DFT results

Formula & Space group & Method & Remark & Result \\
\hline
NbPt$_3$ & P6$_3$/mmc & r2SCAN meta-GGA & - & formation energy per atom -0.70 eV atom⁻¹ \\
CsKSe & P4/nmm & r2SCAN meta-GGA & without LO-TO splitting & highest-frequency Γ mode without LO–TO splitting 148 cm⁻¹ \\